Computed values

- RuO(CH₂CHCH₂)(a) → Ru(CH₂CHCH₂)(a) + O(a) on the Ru(0001) facet: non-spin-polarized r2SCAN+rVV10//rev-vdW-DF2 in VASP (remark: the same calculation in rev-vdW-DF2 missed its lab check; these minima needn't be the lowest) forward barrier height from the neighboring reactant-side minimum to the saddle point 0.211 eV, reverse reaction barrier, E_b,rev, from the minimum reached by downhill relaxation from the TS to the product side 0.421 eV
- an isolated pair of neutral Ti and Zn atoms, lowest electronic state found, relative to the separate atoms: scalar-relativistic PBE0 (remark: not checked against measurements) E_int at R = 1.1 Å 55.55 eV, E_int at R = 1.2 Å 36.46 eV, E_int at R = 1.3 Å 24.46 eV, E_int at R = 1.4 Å 16.64 eV, E_int at R = 1.5 Å 11.38 eV, E_int at R = 1.6 Å 7.805 eV
- Hf₂Pd₂In in P4/mbm, #127: RPBE (remark: not checked against measurements; the lattice has imaginary phonons at 295 K in one or more functionals) A_FS (sum of spin-up and spin-down) 18.1 Å⁻², average carrier speed at the Fermi level 4.76 ×10⁵ m/s, density of states at the Fermi level 0.534 states/(eV atom)
- gaseous MoClBr3⁻, quartet, anion of: tribromochloromolybdenum: ωB97X-D3(BJ) maximum Br–Mo–Cl valence angle 113 deg